First-principles data

Compound; Space group; Case; Functional; Remark; Result
Cd1 Ge1 Se4 Tl2; I-42m; -; PET-OMAD-S (machine-learned potential); -; V/N 26 Å3/atom
Br4 In1 O1 Ta1; C2; sheet, 1-layer; TASK; -; ionization potential 6.5 eV
Cd3 Mg2 S4 Te1; R3m; neutral vacancy on the Mg sublattice (next to 1 S and 3 Te), supercell of 40 atoms; hybrid DFT (HSE06); doubtful; "calculated widest gap in the density of states around E_F 0.995 eV; total spin moment per cell 0.500 Bohr magnetons; maximum atom-resolved spin moment 0.126 Bohr magnetons"
(101) Sc5 Si3 surface; I4/mcm; 7.1 Å thick layer; DFT (PBEsol); -; WF 3.5 eV
Cu6 Mn1 Se8 W1; P-4m2; -; hybrid DFT (HSE06); -; "calculated widest gap in the density of states around E_F 0.342 eV; calculated energy gap between occupied and unoccupied states 0.000 eV; maximum atom-resolved spin moment 3.970 Bohr magnetons"
Ir1 Mg3 Pt2 Y3; P31m; neutral vacancy on the Mg sublattice, 27-atom supercell, referenced to the pure elements; SevenNet-l3i5 (machine-learned potential); -; E_f 1.3 eV
Al8 As1 P6 Sb1; Amm2; neutral H interstitial, 32-atom supercell, referenced to the pure elements; DFT (LDA); doubtful: it includes the strain energy of another functional's geometry; E_f 1.6 eV
Al9 Ca1 Y2; R-3m; -; DFT (r2SCAN); -; average DOS within approximately ±0.4 eV of the Fermi level 0.426 states/eV per atom